DFT results

Compound	Space group	System	Method	Remark	Highest Γ-point phonon frequency [cm^-1]
Pt2NiCo3	C2/m	-	DFT-PBEsol	without LO-TO splitting	282
Ag2Zn2F7	C2/m	-	SevenNet-l3i5 (machine-learned potential)	doubtful: it relaxed to a cell whose proportions differ from the given one's by over 8%; without LO-TO splitting	497
LiNbCl6	R-3	-	SevenNet-l3i5 (machine-learned potential)	without LO-TO splitting	350
Pt7Ag	Fm-3m	-	PET-OMat-S (machine-learned potential)	without LO-TO splitting	205
Sc3Ru2Ga	P4/mmm	-	DFT-PBEsol	without LO-TO splitting	316
CsAuBr2I	I4/mmm	-	PET-OMAD-S (machine-learned potential)	without LO-TO splitting	218
HfPdAg	I4mm	-	DFT-PBEsol	without LO-TO splitting	185
Sr3NiBi2O9	P-3m1	-	SevenNet-0 (machine-learned potential)	without LO-TO splitting	646
HfTi3CrC5	R3m	-	PET-OMat-S (machine-learned potential)	without LO-TO splitting	704
PtIn4	Im-3m	-	PET-OMat-S (machine-learned potential)	without LO-TO splitting	173
Sc3Se2S	Immm	-	MACE-MPA-0 (machine-learned potential)	without LO-TO splitting	353
ordered In0.75Ga0.25P	Amm2	(001) plane strained biaxially by +1.5%	DFT-PBEsol	without LO-TO splitting	334
KAuCdSe2	P2/c	-	DFT-PBEsol	without LO-TO splitting	242
Fe2Ni4SeS3	Cm	-	PET-OMat-S (machine-learned potential)	without LO-TO splitting	461
RuRhPtAl	F-43m	-	PET-OMat-S (machine-learned potential)	without LO-TO splitting	249
Y2Co4Si3P	P4mm	-	PET-OMat-S (machine-learned potential)	without LO-TO splitting	404